Simulation summary

compound; space group; system; method; result
GaS; R-3m; interstitial H; hybrid DFT (HSE06); "transition level above valence band (+1/-1) 1.25 eV; transition level below conduction band (+1/-1) 1.16 eV"
(101̄1)-oriented hexagonal tungsten silicide surface; P6₂22, no. 180; top layer 2 Si, then Si, from the bulk band edges; hybrid DFT (HSE06); electron affinity 4.26 eV